First-principles data

Formula, Space group, Theory, Result
Cs₂Na₂HgAs₂, R3̄m, HSE06, average volume per atom 39 Å3/atom
Rb2PBr5, I4mm, PET-OMat-S (machine-learned potential), modulus of rigidity (Hill average) 4.83 GPa; VRH Young's modulus 12.29 GPa; elastic tensor component C11 15.53 GPa; elastic tensor component C12 4.93 GPa; elastic tensor component C13 6.31 GPa; elastic tensor component C33 14.94 GPa
InSiTe2S, C2, r2SCAN+D3(BJ), average volume per atom 28 Å3/atom
ordered Sb₂S₂.₅Te₀.₅, C2/m, r2SCAN, enthalpy of formation -0.2 eV atom⁻¹